DFT results

| formula | symmetry | functional | remark | energy of mixing from PdSeS and PdTeS in the Pca21 structure [meV/atom] |
|---|---|---|---|---|
| Pd₄Te₃SeS₄ | P1 | DFT (PBE) | doubtful: it includes the strain energy of another functional's geometry | 7.618 |